According to r²SCAN+rVV10, a Bi atom occupying a Mo lattice site (Bi(Mo)) (site 1 of 3) in Mo3VS3Te5 (P1) (site fraction 1/6) has a density of electronic states g(E) within roughly 0.4 eV on either side of the Fermi level of 0.469 states/eV per atom.

According to r²SCAN+SOC, ScAg8 (I4/mmm) has a density of electronic states g(E) within roughly 0.4 eV on either side of the Fermi level of 0.472 states/eV per atom.

At the TASK level, SrMgZn (P31m) shows a density of electronic states g(E) within roughly 0.4 eV on either side of the Fermi level of 0.699 states/eV per atom.

According to N12, a Mn atom occupying an In lattice site (MnIn) in B2 RhIn (site fraction 1/16) has a density of electronic states g(E) within roughly 0.4 eV on either side of the Fermi level of 0.480 states/eV per atom, a spin polarization ratio near the Fermi energy of -1.06 %, a M_tot per cell of 4.61 μB and a max. atomic spin moment ms of 3.758 μB.

According to DFT-PBEsol, a neutral missing Sc atom (VSc) in NaCl-type ScP (cell size N_atoms = 32) has a density of electronic states g(E) within roughly 0.4 eV on either side of the Fermi level of 0.249 states/eV per atom.

According to optPBE-vdW, a Sn atom occupying a Mo lattice site (SnMo) in MoN (P3m1) (site fraction 1/18) has a density of electronic states g(E) within roughly 0.4 eV on either side of the Fermi level of 0.558 states/eV per atom.

At the DFT-HSE06 level, Nb6PtAl (Pm-3) shows a density of electronic states g(E) within roughly 0.4 eV on either side of the Fermi level of 0.896 states/eV per atom.

At the HSE03 level, a Li atom occupying a Zn lattice site (LiZn) (site 3 of 3) in La2CuZn4Ga3 (C222) (site fraction 1/12) shows a density of electronic states g(E) within roughly 0.4 eV on either side of the Fermi level of 0.385 states/eV per atom.